Simulation summary

r²SCAN+rVV10 with HSE06 band edges predicts that the TiSi₂(010) [Cmcm]/rock-salt LiF(100) interface (remark: this method failed a lab check: a barrier's change between two metals on one substrate) has a Φ_Bn of 4.40 eV and a Φ_Bp of 7.45 eV.
r²SCAN+rVV10 with HSE06 band edges gives monoclinic ZnWO₄(110) deposited on cubic BaSnO₃(110), lattice match 2 a valence band discontinuity ΔE_v (positive if higher in ZnWO₄) of -0.279 eV and a conduction band discontinuity ΔE_c (positive if higher in ZnWO₄) of 1.48 eV.